DFT results

DFT-PBEsol predicts that Ru5V (No. 1) has an electronic DOS in a window of about ±0.4 eV centered on the Fermi energy of 0.913 states/eV per atom.
DFT-r2SCAN gives a PdRh3(110) slab (No. 123) (7.6-Å-thick slab) a surface formation energy of 2.41 J m-2.
DFT-r2SCAN predicts that a film with its surfaces parallel to the (001) planes of Bi4Sc5Se (thickness t ≈ 15 Å (ordered-cell indices), Sb substitution at the outermost Bi sites) has a work function of 3.87 eV.
DFT-HSE06 gives Ca2GeN2Rh2Si (No. 11) an electronic DOS in a window of about ±0.4 eV centered on the Fermi energy of 0.138 states/eV per atom.
PET-OMAD-S (machine-learned potential) predicts that a neutral N vacancy (V(N)) in CN2O3Ti6 (No. 2) (36-atom supercell, referenced to the pure elements) has a defect formation energy of 3.52 eV.
DFT-HSE06 gives Te-site Br (Br(Te)) in Hf2Te3 (No. 148) (site fraction 1/18) (remark: doubtful: it includes the strain energy of another functional's geometry) a ΔE_sub of 0.44 eV.
DFT-HSE06 gives Co3Ru2 (No. 12) (remark: doubtful: it includes the strain energy of another functional's geometry) a formation energy from the elements of 0.04 eV atom⁻¹.
mBEEF predicts that the (110) surface of Pt5Al (P4/mmm) (5.9 Å film) has a work function of 5.55 eV.
vdW-DF-C09 gives an As2BaLaNi2(11-20) slab (No. 164) (4.1-Å-thick slab) an electronic DOS in a window of about ±0.2 eV centered on the Fermi energy of 0.992 states/eV per atom.
HISS predicts that a nanosheet of CrCu2S4 has a conduction band minimum below the vacuum level of 4.73 eV.
HISS predicts that a film with its surfaces parallel to the (001) planes of Fe4Sn6Y (thickness t ≈ 9 Å (ordered-cell indices), Si substitution at the outermost Sn sites) (remark: doubtful) has a work function of 5.06 eV.
r²SCAN+SOC gives Si substituting for Cu (site 1 of 2) in Cu3SbS4 (Pmn21) (1 in 12) (remark: doubtful: it includes the strain energy of another functional's geometry) a ΔE_sub of -0.07 eV.
optPBE-vdW gives CoNiRu (No. 25) an electronic DOS in a window of about ±0.4 eV centered on the Fermi energy of 1.343 states/eV per atom, a spin polarization near EF of -22.65 % and a max. atomic spin moment ms of 1.541 μB.
r²SCAN+SOC gives the (110) surface of MnP-type PdGe (Pnma) (7.6 Å film) (remark: doubtful: it includes the strain energy of another functional's geometry) a surface formation energy of 1.30 J m-2.
DFT-r2SCAN gives B-site C (C(B)) in B2Ir3Tb (No. 191) (site fraction 1/12) an electronic DOS in a window of about ±0.4 eV centered on the Fermi energy of 0.380 states/eV per atom, a spin polarization near EF of -20.84 %, a total magnetic moment per cell of 35.95 μB and a max. atomic spin moment ms of 5.826 μB.
DFT-HSE06 gives Ba2PtCuZn6 (R-3m) (remark: doubtful: it includes the strain energy of another functional's geometry) a formation energy from the elements of -0.33 eV atom⁻¹.